We ran rev-vdW-DF2 on the reaction HCHO* → HCO* + H* on Mo(110) precovered with 8.9 Cl per nm² (1.12 nm² cell) (remark: not checked against measurements; the layer rearranges into a higher form than its reference, and a lower one may exist) and found that its reaction energy (each species adsorbed separately) is -0.16 eV.

When the Ru-doped Σ7 (321)[-111] symmetric tilt grain boundary of fcc Ir (solute in place of Ir, solute density per area 3.62 nm⁻²) is calculated with r²SCAN + Landauer transport (remark: this method missed its lab check on pure metals' clean boundaries; the solute hardly binds there; the solute's site lies off the boundary plane; may not be converged), the specific resistance added to the clean boundary's is 0.064 fΩ m², the specific resistance is 0.819 fΩ m², the mean electron reflection probability is 62.1 % and the Landauer conductance per area is 0.7588 ×10¹⁵ S/m².

We ran r²SCAN ΔSCF on r²SCAN+rVV10 geometries on a surface Ga atom (bonded to 3 O, and to N of the adsorbate; 0.3 Å below the adsorbate-free surface's top heavy atom) beside reacted SiH(NMe2)3 (split into C4H12N2Si (on Ga and O), H (on Ga) and C2H6N (on Ga)) on bare (010)-oriented β-Ga2O3 surface (areal coverage of 0.73 per square nanometer) (remark: its lab check passed, but had no case like this; the surface is metastable, as it has a lower form; other products may be lower) and found that its core-level Ga 2p3/2 binding-energy shift (relative to the substrate's own line) is 0.11 eV, its initial-state part of the Ga 2p3/2 shift (relative to the substrate's own line) is 0.29 eV and its final-state (screening) part of the Ga 2p3/2 shift (relative to the substrate's own line) is -0.18 eV.

When the etch step H(g) → H (on the site's neighbour Ge), with the surface's Ge-Ge parted (the first reaction of H• near the Ge-Ge back bond of (*Ge)2GeF2; once the site has reacted with 1 F2) on Ge(111) surface with each topmost Ge atom bonded to one F atom (lateral cell size: 1.25 nm²) is calculated with r²SCAN+rVV10 (remark: an adsorbed atom starts beneath the surface), the zero-point correction to the reaction energy (from the separated reactants to the product) is 0.18 eV.